Simulation summary

ionizing collision of an electron with a free CH$_{3}$CHF$_{2}$ molecule producing CHF$_{2}$CH$_{2}$ + H⁺ + 2e, parent molecule: 1,1-difluoroethane
functional: CCSD(T)//ωB97X-D3(BJ)
thermochemical threshold E$_{th}$(0 K): 18.05 eV

reaction Ni(tmeda)Cl2* → NiCl2* + tmeda* on Ni/Si-terminated NiSi(111), tmeda: tetramethylethylenediamine
functional: harmonic transition-state theory on rev-vdW-DF2
remark: this method missed its lab check on barriers; the path may rise further; it probably has a faster way to split; only an estimate, as no saddle converged
log10 of the rate constant of the forward reaction in s⁻¹ at 200 °C: 8.6
log10 of the rate constant of the forward reaction in s⁻¹ at 300 °C: 9.2
log10 of the rate constant of the forward reaction in s⁻¹ at 400 °C: 9.6
log10 k$_{b}$ (s⁻¹ per site, unit coverages) at 300 °C: -4.1
log10 of the probability of reaction per surface impingement from the gas at 300 °C: 0.0

gas-phase reaction SiH2Cl2 + HF → SiHFCl2 + H2
functional: transition-state theory on ωB97M-V//PBE0-D3(BJ)
remark: not checked against measurements; the barrier from the reactants' complex may be much higher
lg(k′/s⁻¹) at 200 °C and 100 Pa coreactant partial pressure, pseudo-first-order: -10.4
lg(k′/s⁻¹) at 300 °C and 100 Pa coreactant partial pressure, pseudo-first-order: -8.0
lg(k′/s⁻¹) at 400 °C and 100 Pa coreactant partial pressure, pseudo-first-order: -6.3

loss of one F atom from adsorbed SiCl$_{2}$F$_{2}$ to the surface, forming SiCl$_{2}$F* and F*, on Si-terminated Mo$_{3}$Si(110)
functional: rev-vdW-DF2
remark: not checked against measurements
energy change of the surface reaction, each species adsorbed on its own: -0.82 eV

Ti at the Σ11 (113)[1-10] symmetric tilt grain boundary in fcc Rh, substituting for Rh, 2.78 solute atoms per nm²
functional: r2SCAN
minimum Ti–Rh separation: 2.46 angstrom
net atomic charge of the Ti solute from Bader analysis: 1.54 e
solute-induced expansion normal to the boundary (relative to the clean boundary): 0.01 angstrom

gas-phase dissociative ionization e⁻ + CF3COMe → CF3⁺ + CH3CO + 2 e⁻, parent molecule: 1,1,1-trifluoroacetone
functional: r²SCAN-D4//ωB97X-D3(BJ)
thermochemical threshold E$_{th}$(0 K): 12.44 eV

AlF$_{2}$I(ads) on IrAl(110) with Al/Ir termination
functional: r²SCAN+rVV10//rev-vdW-DF2
remark: the same calculation in rev-vdW-DF2 missed its lab check; a pose with a barely broken bond is lower; some starts fell apart, so it may be short-lived
surface binding energy of the adsorbate, E$_{b}$ (negative if bound): -2.95 eV
energy of formation from Al(s), HF(g), HI(g) and H$_{2}$(g): -6.42 eV

the gas-phase reaction [Y(OH)3]2 → 2 Y(OH)3
functional: a collision-limit estimate on ωB97M(2)//PBE0-D3(BJ)
remark: not checked against measurements
upper bound on log10(k∞/s⁻¹) at 200 °C: -11.4
upper bound on log10(k∞/s⁻¹) at 300 °C: -6.2
upper bound on log10(k∞/s⁻¹) at 400 °C: -2.6

rhombohedral Ni$_{3}$C, r2SCAN structure
functional: PBEsol + Boltzmann transport with a constant mean free path
remark: the same calculation in r2SCAN missed its lab check
weak-field ordinary Hall coefficient at 295 K with the magnetic field along the a axis: -1.39 ×10⁻¹⁰ m³/C
ordinary Hall coefficient R$_{0}$ in the low-field limit (T = 295 K, H ∥ c, negative for electrons): 1.36 ×10⁻¹⁰ m³/C
orientation-averaged normal Hall coefficient at 295 K (low field, negative for n-type conduction): -0.470 ×10⁻¹⁰ m³/C

gas-phase reaction Hf(NMe2)4(SMe2) → Hf(NMe2)4 + Me2S
functional: PBE0-D3(BJ)
remark: not checked against measurements
bond dissociation energy at 298 K (as an enthalpy): 39.4 kJ mol⁻¹
entropy of reaction at 298 K and 1 bar: 185 J/(mol K)

GeH$_{3}$⁻ formation from Hf(GeH$_{3}$)Cl$_{3}$ by gas-phase DEA with loss of neutral HfCl$_{3}$
functional: ωB97M-V//ωB97X-D3(BJ)
remark: not checked against measurements
thermochemical threshold E$_{th}$(0 K): 0.99 eV

fluorinated monoclinic HfO2(-111), with 18.3 F per nm², ligand transfer F* + Si(CH3)4 → CH3* + SiF(CH3)3, which hands CH3 to a top Hf atom (originally bonded to 5 F and 3 O), 1.31 nm² cell
functional: r²SCAN+rVV10
remark: other bonds change too; the starting site has a lower form; the surface is metastable, as it has a lower form
Bader charge of the reacting Hf atom at the transition state: 2.71 e
Bader charge of the reacting F atom at the transition state: -0.76 e
Bader charge of the reacting Si atom at the transition state: 2.84 e
Bader charge of the reacting C atom at the transition state: -0.38 e

amorphous In-Ga-Zn-O (In:Ga:Zn = 5:1:3), H atom (of a hydroxyl; nearest O at 0.969 and 2.45 Å; its O has Zn at 2.25 Å (which has 5 O), In at 2.33 Å (6 O), In at 2.48 Å (5 O)) at interstitial H (charge +1; as a hydroxyl; nearest metals Zn at 2.6 Å, In at 2.8 Å, Zn at 2.8 Å, In at 2.9 Å and Ga at 3.0 Å)
functional: HSE06 on r²SCAN geometries
remark: such values missed their lab check, which had only other elements; a learned potential made the glass; includes a lasting rearrangement of the glass
C_Q (e²qQ/h) of ²H: 0.299 MHz
electric-field-gradient (EFG) asymmetry η: 0.02

α-Al2O3 (R-3c), C on O's site, in its lowest form at each charge
functional: DD-r²SCAN
remark: not checked against measurements
Ω$_{rel}$ at q = 0: 5.4 Å³

single interstitial Cu atom in a-Si$_{4}$O$_{5}$N$_{2}$, Fermi level at mid-gap
functional: DD-PBE0 on r²SCAN geometries
remark: not checked against measurements; a learned potential made the glass
ground-state charge state: 1 e

Si2ON2 (Cmc21), interstitial As
functional: HSE06
remark: a lower state may be missing; a further charge may be stable; this method missed its lab check
highest stable charge q: 3 e
minimum stable charge state: -3 e